We ran r²SCAN on orthorhombic CaIrPb$_2$ (Cmcm) (under biaxial strain of -2% in the (001) plane) and found that its electronic DOS in a window of about ±0.2 eV centered on the Fermi energy is 0.478 states/eV per atom, its strain energy per atom is 4.540 meV/atom and its average of the two in-plane principal stresses (tension taken as positive) is -1.526 GPa.
When Au2Ag4Sn3 (P-1) is calculated with r²SCAN, the electronic DOS in a window of about ±0.2 eV centered on the Fermi energy is 0.314 states/eV per atom.
We ran MS1 on cubic CoNb (Pm-3m) and found that its electronic DOS in a window of about ±0.2 eV centered on the Fermi energy is 0.426 states/eV per atom, its mean magnitude of the group velocity on the Fermi surface is 5.309 10⁵ m/s, its electron spin polarization in an energy window around E$_F$ is 18.36 % and its highest spin magnetic moment among all atomic sites is 1.638 Bohr magnetons.
We ran GGA-PBEsol on Pd2Te3 (R-3) and found that its electronic DOS in a window of about ±0.2 eV centered on the Fermi energy is 0.493 states/eV per atom.
We ran GGA-PBEsol on cubic FeCo$_4$Pt (F-43m) and found that its electronic DOS in a window of about ±0.2 eV centered on the Fermi energy is 1.315 states/eV per atom, its electron spin polarization in an energy window around E$_F$ is -79.27 %, its G$_{VRH}$ is 82.93 GPa, its aggregate Young's modulus Y (VRH) is 221.9 GPa, its elastic stiffness coefficient c$_{11}$ is 325.5 GPa and its elastic stiffness coefficient c$_{12}$ is 180.2 GPa.
We ran vdW-DF-C09 on tetragonal Ti$_5$In$_4$ (I4/mmm) (shear strain of +2.25% between the [100] and [001] directions) and found that its electronic DOS in a window of about ±0.2 eV centered on the Fermi energy is 0.771 states/eV per atom.
We ran LDA on Y2Ru3Cu (R-3m) (+3.6% biaxial strain in the (0001) plane) and found that its electronic DOS in a window of about ±0.2 eV centered on the Fermi energy is 1.206 states/eV per atom.
When orthorhombic Hf$_3$Ta$_3$Si$_4$ (Amm2) is calculated with LAK, the electronic DOS in a window of about ±0.2 eV centered on the Fermi energy is 0.278 states/eV per atom.
When ZrNb2WC4 (R3m) is calculated with r²SCAN, the electronic DOS in a window of about ±0.2 eV centered on the Fermi energy is 0.314 states/eV per atom, the G$_{VRH}$ is 208.5 GPa, the aggregate Young's modulus Y (VRH) is 510.1 GPa, the elastic stiffness coefficient c$_{11}$ is 573.5 GPa, the elastic stiffness coefficient c$_{12}$ is 156.9 GPa and the elastic stiffness coefficient c$_{13}$ is 188.6 GPa.
When Ti3Mn2Pd (P4/mmm) is calculated with r²SCAN (remark: doubtful: the average over energy may be far from the value at the Fermi level itself, and can even change the other way), the electronic DOS in a window of about ±0.2 eV centered on the Fermi energy is 0.319 states/eV per atom.
When tetragonal NbRu$_2$Pt (P4/mmm) is calculated with GGA-PBEsol, the electronic DOS in a window of about ±0.2 eV centered on the Fermi energy is 0.792 states/eV per atom and the mean magnitude of the group velocity on the Fermi surface is 4.582 10⁵ m/s.
When rhombohedral Sc$_4$IrCoPt$_2$ (R-3m) (using the Sc$_4$IrCoNi$_2$ cell parameters) is calculated with vdW-DF2, the electronic DOS in a window of about ±0.2 eV centered on the Fermi energy is 0.627 states/eV per atom, the electron spin polarization in an energy window around E$_F$ is -7.13 % and the highest spin magnetic moment among all atomic sites is 0.490 Bohr magnetons.